Simulation summary

When KSnSe2S in P-1 is calculated with r2SCAN+D3(BJ) (remark: doubtful: the cell and its end members may not have kept one structure), the formation energy referenced to the P-1 phases of KSnS₃ and KSnSe₃ is 14.60 meV/atom.